First-principles data

WS2/MoS2/WS2 trilayer with a 3R-type lower interface and a 2H-type upper interface (AbA BcB CbC), anion positions in capital letters, lowest plane first, strained to remove the lattice mismatch by HSE06 on r2SCAN+rVV10 geometries (remark: not checked against measurements) => layer 2 contribution to the CBM (layers counted from the bottom) 100 %, layer 3 contribution to the CBM (layers counted from the bottom) 0.00 %
stack of MoSe2, WSe2 and WSe2 (bottom to top) in AbA BcB CbC stacking, anion positions in capital letters, lowest plane first, strained to remove the lattice mismatch by r2SCAN+rVV10 (remark: not checked against measurements) => layer 2 contribution to the CBM (layers counted from the bottom) 0.00 %, layer 3 contribution to the CBM (layers counted from the bottom) 0.00 %
a 3-layer stack of WS2 in AbA BaB AbA stacking, sites lettered from the bottom, anions in capitals by rev-vdW-DF2 with spin-orbit coupling (remark: not checked against measurements) => layer 2 contribution to the CBM (layers counted from the bottom) 68 %, layer 3 contribution to the CBM (layers counted from the bottom) 16 %
stack of α-In2Se3-type In2S3 (fourfold side up), α-In2Se3-type In2S3 (fourfold side down) and α-In2Se3-type In2S3 (fourfold side down) (bottom to top) in AcBbA BcCaB CaAbC stacking, stacking written from the bottom layer up, anion sites capitalized by HSE06 on r2SCAN+rVV10 geometries (remark: not checked against measurements) => layer 2 contribution to the CBM (layers counted from the bottom) 50 %, layer 3 contribution to the CBM (layers counted from the bottom) 2 %